{"formula": "Cu6MgAl", "sg": "Fm-3m, no. 225", "xc": "HISS+SOC", "density of states N(E) averaged over approximately EF ± 0.2 eV [states/eV per atom]": 0.227}
{"formula": "BaGa2", "sg": "I4_1/amd, no. 141", "xc": "hybrid DFT (HSE06)", "density of states N(E) averaged over approximately EF ± 0.2 eV [states/eV per atom]": 0.806}
{"formula": "TaIrZn", "sg": "Imm2, no. 44", "case": "in the unit cell of TaIrAu", "xc": "DFT (r2SCAN)", "remark": "without LO-TO splitting", "highest-frequency Γ mode without LO–TO splitting [cm⁻¹]": 193}
{"formula": "ordered Sc2TiMg0.5Zn0.5N", "sg": "I4/mmm, no. 139", "xc": "DFT (PBEsol)", "remark": "without LO-TO splitting", "highest-frequency Γ mode without LO–TO splitting [cm⁻¹]": 546}